Compound	Case	Method	Remark	Result
gaseous C8H22Cl2N2Si3 (SMILES C[Si](C)(C)N1CCN([Si](C)(C)C)[Si]1(Cl)Cl)	from the crystal with space group Pbcn, 4 formula units per primitive cell	rev-vdW-DF2	-	dipole moment 2.60 D; mean Si-Cl bond length 2.071 Å; mean Si-N bond length 1.733 Å; mean Si-C bond length 1.877 Å
gaseous TaClBr4	name: tetrabromochlorotantalum	ωB97M-V without VV10//ωB97X-D3(BJ)	-	dipole moment 0.02 D
gaseous Pt(O2CH)	name: (formato)platinum	ωB97M-V without VV10//ωB97X-D3(BJ)	-	dipole moment 1.52 D
gaseous Zr(MeCp)(NEt2)3	-	PBE0-D3(BJ)	-	dipole moment 0.62 D; HOMO energy -5.44 eV; calculated HOMO-LUMO gap 5.20 eV; zero-point energy 1385.8 kJ/mol; standard entropy at 298 K 769 J/(mol K); harmonic wavenumber of the strongest infrared band 3119 cm-1
gaseous TiI3	name: titanium triiodide	ωB97M-V without VV10//ωB97X-D3(BJ)	-	dipole moment 0.01 D
gaseous InMe(OiPr)	name: isopropoxo(methyl)indium	ωB97M-V without VV10//ωB97X-D3(BJ)	-	dipole moment 1.38 D
gaseous Co(C8H17N4)2 (C8H17N4 has SMILES CN(C)N=CC=N[N-]C(C)(C)C)	from the crystal with space group P-1, 2 formula units per primitive cell	rev-vdW-DF2	-	dipole moment 4.03 D; mean Co-N bond length 1.936 Å
neutral In atom interacting with a neutral Sb atom in vacuum	lowest electronic state found, positive if the Sb end is positive	scalar-relativistic r2SCAN	-	dipole moment (0.8 Å apart) 0.27 D; dipole moment (0.9 Å apart) -0.01 D; dipole moment (1 Å apart) 0.56 D; dipole moment (1.1 Å apart) 0.28 D; dipole moment (1.2 Å apart) -0.11 D; dipole moment (1.3 Å apart) -0.46 D
gaseous VO(OEt)3	-	PBE0-D3(BJ)	-	dipole moment 0.71 D; HOMO energy -7.84 eV; calculated HOMO-LUMO gap 6.21 eV; zero-point energy 565.3 kJ/mol; standard entropy at 298 K 529 J/(mol K); harmonic wavenumber of the strongest infrared band 1135 cm-1
gaseous GaBr3(PMe3)	name: tribromo(trimethylphosphine)gallium	ωB97M-V without VV10//ωB97X-D3(BJ)	-	dipole moment 7.96 D
gaseous Hf(CH3O)3(NH2)	-	ωB97X-D3(BJ)	-	dipole moment 0.35 D
gaseous SbOF	name: fluorooxoantimony	ωB97M-V without VV10//ωB97X-D3(BJ)	-	dipole moment 4.24 D
neutral Sr atom interacting with a neutral La atom in vacuum	lowest electronic state found, positive if the La end is positive	scalar-relativistic r2SCAN	-	dipole moment (2.4 Å apart) 0.95 D; dipole moment (2.6 Å apart) 1.87 D; dipole moment (2.8 Å apart) 0.75 D; dipole moment (3 Å apart) 1.56 D
neutral Ni atom interacting with a neutral Zn atom in vacuum	lowest electronic state found, positive if the Zn end is positive	scalar-relativistic r2SCAN	-	dipole moment (0.6 Å apart) -0.15 D; dipole moment (0.7 Å apart) -1.07 D; dipole moment (0.8 Å apart) -1.82 D; dipole moment (0.9 Å apart) -1.18 D; dipole moment (1 Å apart) -0.40 D; dipole moment (1.1 Å apart) -0.26 D
gaseous CH3CH(CH3)NCHCHNC(CH2)CH3	-	PBE0-D3(BJ)	-	dipole moment 0.69 D; HOMO energy -6.80 eV; calculated HOMO-LUMO gap 5.03 eV; zero-point energy 546.2 kJ/mol; standard entropy at 298 K 445 J/(mol K)
neutral Sr atom interacting with a neutral I atom in vacuum	lowest electronic state found, positive if the I end is positive	scalar-relativistic r2SCAN	-	dipole moment (0.8 Å apart) -2.16 D; dipole moment (0.9 Å apart) -2.20 D; dipole moment (1 Å apart) -2.31 D; dipole moment (1.1 Å apart) 0.46 D; dipole moment (1.2 Å apart) -0.01 D; dipole moment (1.3 Å apart) -0.44 D
gaseous SnH3(NEt2)	-	PBE0-D3(BJ)	-	dipole moment 0.52 D; HOMO energy -5.99 eV; calculated HOMO-LUMO gap 5.71 eV; zero-point energy 416.1 kJ/mol; standard entropy at 298 K 409 J/(mol K); harmonic wavenumber of the strongest infrared band 1945 cm-1
neutral Zn atom interacting with a neutral Os atom in vacuum	lowest electronic state found, positive if the Os end is positive	scalar-relativistic r2SCAN	-	dipole moment (1.4 Å apart) 1.41 D; dipole moment (1.5 Å apart) 1.01 D; dipole moment (1.6 Å apart) 0.62 D; dipole moment (1.8 Å apart) 0.78 D; dipole moment (2 Å apart) 0.63 D; dipole moment (2.2 Å apart) 0.39 D
gaseous Ir(OAc)2	name: bis(acetato)iridium	ωB97M-V without VV10//ωB97X-D3(BJ)	-	dipole moment 0.01 D
gaseous Sn(OH)2	name: dihydroxotin	ωB97M-V without VV10//ωB97X-D3(BJ)	-	dipole moment 2.58 D
neutral Ru atom interacting with a neutral Lu atom in vacuum	lowest electronic state found, positive if the Lu end is positive	scalar-relativistic r2SCAN	-	dipole moment (0.8 Å apart) 2.29 D; dipole moment (0.9 Å apart) 2.51 D; dipole moment (1 Å apart) 2.78 D; dipole moment (1.1 Å apart) 2.92 D; dipole moment (1.2 Å apart) 2.82 D; dipole moment (1.3 Å apart) 2.42 D
gaseous SiCl(NH3)	name: amminechlorosilicon	ωB97M-V without VV10//ωB97X-D3(BJ)	-	dipole moment 5.43 D
gaseous ZnMe(OH)	name: hydroxo(methyl)zinc	ωB97M-V without VV10//ωB97X-D3(BJ)	-	dipole moment 1.84 D
gaseous [AlH2(OtBu)]2	-	PBE0-D3(BJ)	-	dipole moment 0.00 D; HOMO energy -7.30 eV; calculated HOMO-LUMO gap 7.00 eV; zero-point energy 742.8 kJ/mol; standard entropy at 298 K 528 J/(mol K); harmonic wavenumber of the strongest infrared band 724 cm-1
an isolated pair of neutral Re and Au atoms	lowest electronic state found, positive if the Au end is positive	scalar-relativistic r2SCAN	-	dipole moment (0.45 Å apart) -1.39 D; dipole moment (0.5 Å apart) -1.69 D; dipole moment (0.6 Å apart) -3.23 D; dipole moment (0.7 Å apart) -2.22 D; dipole moment (0.8 Å apart) -1.40 D; dipole moment (0.9 Å apart) -1.08 D
gaseous HfCl3(NHtBu)	-	PBE0-D3(BJ)	-	dipole moment 3.42 D; HOMO energy -7.60 eV; calculated HOMO-LUMO gap 6.10 eV; zero-point energy 370.5 kJ/mol; standard entropy at 298 K 492 J/(mol K); harmonic wavenumber of the strongest infrared band 1246 cm-1
gaseous ZrCl3(SMe)	-	PBE0-D3(BJ)	-	dipole moment 2.14 D; HOMO energy -7.84 eV; calculated HOMO-LUMO gap 5.32 eV; zero-point energy 111.7 kJ/mol; standard entropy at 298 K 427 J/(mol K); harmonic wavenumber of the strongest infrared band 415 cm-1
neutral O atom interacting with a neutral Ar atom in vacuum	lowest electronic state found, positive if the Ar end is positive	scalar-relativistic r2SCAN	-	dipole moment (0.1 Å apart) 3.01 D; dipole moment (0.125 Å apart) 2.55 D; dipole moment (0.15 Å apart) 2.12 D; dipole moment (0.2 Å apart) 1.56 D; dipole moment (0.25 Å apart) 1.27 D; dipole moment (0.3 Å apart) 1.05 D
gaseous Mo(O)EtCl	name: chloro(ethyl)oxomolybdenum	ωB97M-V without VV10//ωB97X-D3(BJ)	a ground state's spin is unsure	dipole moment 3.86 D
gaseous Zr(CF3)(NMe2)3	-	PBE0-D3(BJ)	-	dipole moment 4.82 D; HOMO energy -6.44 eV; calculated HOMO-LUMO gap 5.99 eV; zero-point energy 675.4 kJ/mol; standard entropy at 298 K 610 J/(mol K); harmonic wavenumber of the strongest infrared band 2981 cm-1
gaseous MoCl5(SMe)	-	PBE0-D3(BJ)	-	dipole moment 3.48 D; HOMO energy -7.89 eV; calculated HOMO-LUMO gap 2.59 eV; zero-point energy 120.0 kJ/mol; standard entropy at 298 K 488 J/(mol K); harmonic wavenumber of the strongest infrared band 383 cm-1
gaseous SiCl2(py)	py: pyridine	PBE0-D3(BJ)	-	dipole moment 8.06 D; HOMO energy -6.12 eV; calculated HOMO-LUMO gap 3.69 eV; zero-point energy 248.8 kJ/mol; standard entropy at 298 K 400 J/(mol K); harmonic wavenumber of the strongest infrared band 463 cm-1